formula & theory & remark & terrace hopping rate per path at 250 °C [s⁻¹] & terrace hopping rate per path at 400 °C [s⁻¹] \\
\hline
single Co adatom at an A step (with a square microfacet) of Pd(111) & transition-state theory on RPBE with PBEsol's prefactor & the same calculation in r2SCAN+rVV10 missed its lab check on barriers; the adatom is metastable, as it's lower once it enters or rearranges the surface; the slab's magnetism may be an artefact; only a scale, as the barrier is under 3 kT & 2.4e+11 & 4.2e+11 \\